Nb2Ag2O3Se3 [R3, no. 146] | HSE06 | calculated band gap Eg: 0.00 eV
ReO3-type FeF3 [Pm-3m, no. 221], +1.6% biaxial strain in the (001) plane, other dimensions held | r²SCAN | calculated band gap Eg: 1.13 eV
HfTi3N4 [Cmmm] | HSE06 | calculated band gap Eg: 0.00 eV
Al2BP3 [I-4m2, no. 119] | HSE06 | calculated band gap Eg: 1.58 eV
Sn2LaKO6 [I-42m, no. 121] | HSE06@PBE | calculated band gap Eg: 3.37 eV
MgCdZn2S4 [P3m1], +1.5% uniaxial strain along [11-20] | PBE | calculated band gap Eg: 1.55 eV
Ta4AgLuO12 [P-1, no. 2] | r²SCAN | calculated band gap Eg: 2.73 eV
Mg3Zn3Ga4N8 [C2], on the lattice of Mg3Zn3Al4N8 | PBE0 | calculated band gap Eg: 3.32 eV
MgSiO3 [R32, no. 155] | PBE | calculated band gap Eg: 4.89 eV [experiment: MgSiO3 (enstatite, Pbca): band gap 8.8 eV (300 K, normal-incidence specular reflectance)]
MgRhP2 [R3m] | revPBE | calculated band gap Eg: 0.00 eV
SiSe2 [Ibam, no. 72], +1.5% biaxial strain in the (100) plane | HSE06@PBE | calculated band gap Eg: 2.41 eV [experiment: unstrained SiSe2 (phase not stated): band gap 2.4 eV]
Al8C3Sn3 [C2/m, no. 12], at 5 GPa | PBEsol | calculated band gap Eg: 0.00 eV